Calculated properties

FeMg3Y4 (P4/mmm); r2SCAN; dip position in the reflection spectrum 580 nm; reflectivity at the bottom of the spectral dip 48 %